Crystal  Space group  Case  Method  Remark  Result
rhombohedral bismuth(III) telluride  -  Pb_Bi defect, using elemental reference phases for the atomic chemical potentials  rev-vdW-DF2 with HSE06 band edges  not checked against measurements  defect formation enthalpy with the Fermi energy at midgap -0.07 eV; q minimizing the formation energy E_f(q) at E_F = E_g/2 above the VBM -1 e
hafnon (hafnium orthosilicate)  -  Ta_Si defect, using elemental reference phases for the atomic chemical potentials  r²SCAN with HSE06 band edges  not converged with the cell's size; not checked against measurements  defect formation enthalpy with the Fermi energy at midgap 2.08 eV; q minimizing the formation energy E_f(q) at E_F = E_g/2 above the VBM 1 e
MgZn3Se4  P-43m  Cu_Mg defect, ordered alloy, chemical potentials referenced to the elemental phases  rev-vdW-DF2 with HSE06 band edges  not checked against measurements  defect formation enthalpy with the Fermi energy at midgap 2.51 eV; q minimizing the formation energy E_f(q) at E_F = E_g/2 above the VBM -1 e
GaAl3P4  P-43m  Pt_Al defect, ordered alloy, chemical potentials referenced to the elemental phases  rev-vdW-DF2 with HSE06 band edges  not checked against measurements  defect formation enthalpy with the Fermi energy at midgap 2.44 eV; q minimizing the formation energy E_f(q) at E_F = E_g/2 above the VBM 0.00 e
GaAlSb2  P-4m2  Cl_i defect, ordered alloy, chemical potentials referenced to the elemental phases  DFT-HSE06  a lower state may be missing; not checked against measurements  defect formation enthalpy with the Fermi energy at midgap 0.69 eV; q minimizing the formation energy E_f(q) at E_F = E_g/2 above the VBM -1 e; formation energy at the VBM for charge state +1 0.41 eV; formation energy at the VBM for charge state -1 1.24 eV
Ga7AlAs8  F-43m  Si_As defect, ordered alloy, 16e Wyckoff site, 4-fold Ga coordination, average bond length 2.46 Å, chemical potentials of the pure elements  rev-vdW-DF2 with HSE06 band edges  not checked against measurements  defect formation enthalpy with the Fermi energy at midgap 1.00 eV; q minimizing the formation energy E_f(q) at E_F = E_g/2 above the VBM -1 e
HfZrO4  P21  Pd on Hf's site, an ordered alloy, with the pure elements as reservoirs  r²SCAN with HSE06 band edges  not checked against measurements  defect formation enthalpy with the Fermi energy at midgap 10.36 eV; q minimizing the formation energy E_f(q) at E_F = E_g/2 above the VBM -1 e
sphalerite-type cadmium telluride  -  Zr_Cd defect, using elemental reference phases for the atomic chemical potentials  r²SCAN+rVV10 with HSE06 band edges  not checked against measurements  defect formation enthalpy with the Fermi energy at midgap 0.07 eV; q minimizing the formation energy E_f(q) at E_F = E_g/2 above the VBM 2 e
hexagonal molybdenum ditelluride  -  Pd_i defect, using elemental reference phases for the atomic chemical potentials  r²SCAN+rVV10 with HSE06 band edges  a lower state may be missing; not checked against measurements  defect formation enthalpy with the Fermi energy at midgap 0.75 eV; q minimizing the formation energy E_f(q) at E_F = E_g/2 above the VBM 0.00 e
zinc-blende ZnS  F-43m  interstitial Ar, with the pure elements as reservoirs  DFT-HSE06  a lower state may be missing; not checked against measurements  defect formation enthalpy with the Fermi energy at midgap 5.06 eV; q minimizing the formation energy E_f(q) at E_F = E_g/2 above the VBM 0.00 e; formation energy at the VBM for charge state +2 2.76 eV; formation energy at the VBM for charge state 0 5.06 eV
silicon carbodiimide nitride (Si2CN4)  Aea2  Co_C defect, using elemental reference phases for the atomic chemical potentials  rev-vdW-DF2 with HSE06 band edges  not converged with the cell's size; not checked against measurements  defect formation enthalpy with the Fermi energy at midgap 4.48 eV; q minimizing the formation energy E_f(q) at E_F = E_g/2 above the VBM 0.00 e
tetragonal barium titanium oxide  P4mm  Ag_Ba defect, using elemental reference phases for the atomic chemical potentials  rev-vdW-DF2 with HSE06 band edges  the perfect host is probably unstable at 0 K; not checked against measurements  defect formation enthalpy with the Fermi energy at midgap 6.99 eV; q minimizing the formation energy E_f(q) at E_F = E_g/2 above the VBM -1 e
Ga3AlP4  P-43m  Ca_Al defect, ordered alloy, chemical potentials referenced to the elemental phases  r²SCAN with HSE06 band edges  not converged with the cell's size; not checked against measurements  defect formation enthalpy with the Fermi energy at midgap 1.20 eV; q minimizing the formation energy E_f(q) at E_F = E_g/2 above the VBM -1 e
wurtzite cadmium selenide  P6_3mc  Rh_Cd defect, using elemental reference phases for the atomic chemical potentials  DFT-HSE06  a hybrid suits this metal reservoir poorly; not checked against measurements  defect formation enthalpy with the Fermi energy at midgap 1.77 eV; q minimizing the formation energy E_f(q) at E_F = E_g/2 above the VBM 0.00 e; formation energy at the VBM for charge state +1 1.55 eV; formation energy at the VBM for charge state 0 1.77 eV
MgZn7Se8  F-43m  Gd_Zn defect, chemically ordered alloy, 4b position with a first shell of 4 Se at a mean radius of 2.47 Å, each μ fixed at its elemental-phase value  rev-vdW-DF2 with HSE06 band edges  the guest's 4f shell is frozen; not checked against measurements  defect formation enthalpy with the Fermi energy at midgap -1.54 eV; q minimizing the formation energy E_f(q) at E_F = E_g/2 above the VBM 1 e
rock salt lead(II) selenide  -  Hf_Pb defect, using elemental reference phases for the atomic chemical potentials  r²SCAN+rVV10 with HSE06 band edges  not checked against measurements  defect formation enthalpy with the Fermi energy at midgap -2.15 eV; q minimizing the formation energy E_f(q) at E_F = E_g/2 above the VBM 2 e
Mg3CdTe4  P-43m  O_i defect, ordered alloy, chemical potentials referenced to the elemental phases  r²SCAN+rVV10 with HSE06 band edges  a lower state may be missing; not checked against measurements  defect formation enthalpy with the Fermi energy at midgap -1.33 eV; q minimizing the formation energy E_f(q) at E_F = E_g/2 above the VBM -2 e
beta-molybdenum disilicide  P6_222  Mn_i defect, using elemental reference phases for the atomic chemical potentials  rev-vdW-DF2 with HSE06 band edges  an unsure finite-size correction; a lower state may be missing; not checked against measurements  defect formation enthalpy with the Fermi energy at midgap 4.04 eV; q minimizing the formation energy E_f(q) at E_F = E_g/2 above the VBM -2 e
zinc blende boron phosphide  F-43m  Gd_B defect, using elemental reference phases for the atomic chemical potentials  DFT-HSE06  not converged with the cell's size; the guest's 4f shell is frozen; not checked against measurements  defect formation enthalpy with the Fermi energy at midgap 5.68 eV; q minimizing the formation energy E_f(q) at E_F = E_g/2 above the VBM 0.00 e; formation energy at the VBM for charge state +1 5.29 eV; formation energy at the VBM for charge state 0 5.68 eV
alpha-As2Te3  C2/m  interstitial Pt, with the pure elements as reservoirs  DFT-HSE06  a lower state may be missing; a hybrid suits this metal reservoir poorly; not checked against measurements  defect formation enthalpy with the Fermi energy at midgap 0.02 eV; q minimizing the formation energy E_f(q) at E_F = E_g/2 above the VBM 0.00 e; formation energy at the VBM for charge state +3 -0.66 eV; formation energy at the VBM for charge state 0 0.02 eV
galena (lead sulphide)  -  Te_S defect, using elemental reference phases for the atomic chemical potentials  rev-vdW-DF2 with HSE06 band edges  not checked against measurements  defect formation enthalpy with the Fermi energy at midgap 0.83 eV; q minimizing the formation energy E_f(q) at E_F = E_g/2 above the VBM 0.00 e
luzonite-type Ga3AlAs4  -  In_Ga defect, ordered alloy, chemical potentials referenced to the elemental phases  rev-vdW-DF2 with HSE06 band edges  not checked against measurements  defect formation enthalpy with the Fermi energy at midgap 0.49 eV; q minimizing the formation energy E_f(q) at E_F = E_g/2 above the VBM 0.00 e
Al4Sb3As  P-43m  Gd on Al's site, an ordered alloy, with the pure elements as reservoirs  r²SCAN+rVV10 with HSE06 band edges  the guest's 4f shell is frozen; not checked against measurements  defect formation enthalpy with the Fermi energy at midgap -0.27 eV; q minimizing the formation energy E_f(q) at E_F = E_g/2 above the VBM 0.00 e
stibnite (antimony(III) sulfide)  -  Ag_i defect, using elemental reference phases for the atomic chemical potentials  DFT-HSE06  a lower state may be missing; not checked against measurements  defect formation enthalpy with the Fermi energy at midgap 0.56 eV; q minimizing the formation energy E_f(q) at E_F = E_g/2 above the VBM 1 e; formation energy at the VBM for charge state +3 -1.06 eV; formation energy at the VBM for charge state +1 -0.36 eV; formation energy at the VBM for charge state -1 2.44 eV
Zn4SeS3  P-43m  Pt on Zn's site, an ordered alloy, with the pure elements as reservoirs  r²SCAN with HSE06 band edges  not checked against measurements  defect formation enthalpy with the Fermi energy at midgap 3.09 eV; q minimizing the formation energy E_f(q) at E_F = E_g/2 above the VBM 0.00 e
B20 ruthenium monosilicide  -  Li_i defect, using elemental reference phases for the atomic chemical potentials  r²SCAN with HSE06 band edges  an unsure finite-size correction; a lower state may be missing; not checked against measurements  defect formation enthalpy with the Fermi energy at midgap 2.58 eV; q minimizing the formation energy E_f(q) at E_F = E_g/2 above the VBM 1 e
Bi3SbTe6  R-3m  Au_i defect, ordered alloy, chemical potentials referenced to the elemental phases  rev-vdW-DF2 with HSE06 band edges  a lower state may be missing; not checked against measurements  defect formation enthalpy with the Fermi energy at midgap 0.82 eV; q minimizing the formation energy E_f(q) at E_F = E_g/2 above the VBM 1 e
Ge4Se3S  P-1  Ir_Ge defect, ordered alloy phase, 2i site with 1 S and 2 Se in the first coordination shell, ⟨d⟩ = 2.53 Å, atoms exchanged with pure-element reservoirs  rev-vdW-DF2 with HSE06 band edges  not checked against measurements  defect formation enthalpy with the Fermi energy at midgap 1.43 eV; q minimizing the formation energy E_f(q) at E_F = E_g/2 above the VBM -1 e
Al8SbAs7  F-43m  Ta_i defect, ordered alloy, chemical potentials referenced to the elemental phases  DFT-HSE06  a lower state may be missing; a hybrid suits this metal reservoir poorly; not checked against measurements  defect formation enthalpy with the Fermi energy at midgap 3.21 eV; q minimizing the formation energy E_f(q) at E_F = E_g/2 above the VBM 2 e; formation energy at the VBM for charge state +2 1.55 eV; formation energy at the VBM for charge state +1 2.44 eV; formation energy at the VBM for charge state 0 3.80 eV
YAG (yttrium aluminum garnet)  Ia-3d  Rh_Y defect, using elemental reference phases for the atomic chemical potentials  r²SCAN with HSE06 band edges  not checked against measurements  defect formation enthalpy with the Fermi energy at midgap 9.87 eV; q minimizing the formation energy E_f(q) at E_F = E_g/2 above the VBM -1 e